Calculated properties

InAlO3 (R-3, no. 148) was studied in WC, where its theoretical smallest direct gap equals 2.571 eV.